Simulation summary

Within DFT-PBEsol, Al<sub>6</sub>P<sub>5</sub>As [P3m1] is found to have a formation energy of -0.55 eV per atom.
Within DFT-HSE06, Ga<sub>2</sub>InGe [Pmmm] (remark: doubtful: it includes the strain energy of another functional's geometry) is found to have a formation energy of 0.16 eV per atom.
SnBa<sub>2</sub>S<sub>3</sub> [P-3m1] was studied in PET-OMAD-S (machine-learned potential), where its formation energy equals -1.52 eV per atom.
Within vdW-DF3-opt1, Ti<sub>4</sub>Si<sub>3</sub>Ge [Cmmm] is found to have a formation energy of -0.54 eV per atom.
Within DFT (LDA), Zn<sub>2</sub>SSe [I-42d] is found to have a formation energy of -0.72 eV per atom.
TaCsO<sub>3</sub> [R-3] was studied in MACE-MPA-0 (machine-learned potential), where its formation energy equals -2.75 eV per atom.
Mg3Cd3Zn4Sn2 [I4/mmm] was studied in DFT-HSE06, where its formation energy equals 0.00 eV per atom.
Ga<sub>4</sub>InCuSe<sub>8</sub> [P-42m] was studied in SG4, where its formation energy equals -0.49 eV per atom.
Within DFT-r2SCAN, NbSiC<sub>2</sub> [R3m] is found to have a formation energy of 0.02 eV per atom.
Within DFT-PBEsol, AgIrW<sub>2</sub> [Pmmm] is found to have a formation energy of 0.22 eV per atom.
Within DFT-PBEsol, ZnNi<sub>2</sub>TiLa [I-4m2] is found to have a formation energy of -0.30 eV per atom.
Sc3SeS2 [Cmcm] was studied in DFT-PBEsol, where its formation energy equals -1.87 eV per atom.
Ti<sub>2</sub>HfGeO<sub>8</sub> [Imm2] was studied in DFT-r2SCAN, where its formation energy equals -3.00 eV per atom.
Within DFT-r2SCAN, Nb2S5 [C2/m] is found to have a formation energy of -0.80 eV per atom.
YTl2BiSeS3 [Pm] was studied in DFT-r2SCAN, where its formation energy equals -1.11 eV per atom.
V<sub>4</sub>W<sub>2</sub>ZrHfGe<sub>4</sub> [I4mm] was studied in DFT (LDA), where its formation energy equals -0.38 eV per atom.
Within SCAN, WAl<sub>2</sub>O<sub>6</sub> [P-31m] (remark: doubtful: it includes the strain energy of another functional's geometry) is found to have a formation energy of -2.89 eV per atom.
In<sub>4</sub>NSb<sub>2</sub>As [Pm] was studied in DFT-r2SCAN, where its formation energy equals -0.08 eV per atom.
SnGaBa<sub>2</sub> [Amm2] was studied in r2SCAN+D3(BJ) (remark: doubtful: it includes the strain energy of another functional's geometry), where its formation energy equals -0.67 eV per atom.
Within DFT (LDA), GaSc<sub>4</sub>YN<sub>6</sub> [P-3m1] is found to have a formation energy of -1.90 eV per atom.
AlAgTa [I4mm] was studied in DFT-r2SCAN, where its formation energy equals -0.05 eV per atom.
MgLi<sub>2</sub>I<sub>4</sub> [Cmmm] was studied in r2SCAN+D3(BJ), where its formation energy equals -1.53 eV per atom.
Within MS2, Ga<sub>2</sub>AlInO<sub>6</sub> [Cm] (remark: doubtful: it includes the strain energy of another functional's geometry) is found to have a formation energy of -2.23 eV per atom.
Within PBEsol+D3, CaClI [C2/m] (remark: doubtful: it includes the strain energy of another functional's geometry) is found to have a formation energy of -2.23 eV per atom.